DFT results

* orthorhombic IrRe in Pmma, spin polarisation off: r2SCAN mass density 21.98 g cm⁻³, cohesive energy 7.65 eV/atom, electronic DOS g(E_F) 0.45 per eV per atom
* Cu2MgGeSe4 in I-4: r2SCAN+rVV10 mass density 5.02 g cm⁻³, decomposition energy ΔE_d (compound minus competing phases) 32 meV per atom, cohesive energy 3.68 eV/atom
* triclinic Hf2O8SbY in P1: PBEsol mass density 8.02 g cm⁻³
* triclinic Br6CsLiZn2 in P1: r2SCAN+rVV10 mass density 4.15 g cm⁻³, decomposition energy ΔE_d (compound minus competing phases) -11 meV per atom, cohesive energy 2.87 eV/atom
* RaSnCl6 in R-3: r2SCAN+rVV10 mass density 4.39 g cm⁻³, decomposition energy ΔE_d (compound minus competing phases) -50 meV per atom, cohesive energy 3.53 eV/atom
* monoclinic Al2Na5O8Os in C2/m: r2SCAN mass density 4.90 g cm⁻³, cohesive energy 4.81 eV/atom
* CsCdI3 in R-3m: r2SCAN+rVV10 mass density 4.98 g cm⁻³, decomposition energy ΔE_d (compound minus competing phases) 18 meV per atom, cohesive energy 2.43 eV/atom
* cubic Be5Rh in F-43m: r2SCAN mass density 4.72 g cm⁻³, decomposition energy ΔE_d (compound minus competing phases) -44 meV per atom, cohesive energy 4.46 eV/atom, electronic DOS g(E_F) 0.25 per eV per atom
* monoclinic Hf2LuO8Ta in P2/c: r2SCAN mass density 10.13 g cm⁻³, cohesive energy 7.60 eV/atom
* cubic Cl6TaTl in F-43m: r2SCAN+rVV10 mass density 4.25 g cm⁻³, decomposition energy ΔE_d (compound minus competing phases) 25 meV per atom, cohesive energy 3.89 eV/atom
* monoclinic Cs2F6ScTl in P21/c: r2SCAN mass density 5.09 g cm⁻³, decomposition energy ΔE_d (compound minus competing phases) -5 meV per atom, cohesive energy 4.62 eV/atom
* NaCl-type erbium monosulfide: PBEsol mass density 8.48 g cm⁻³, electronic DOS g(E_F) 0.42 per eV per atom [experiment: density = 8.38 g/cm³]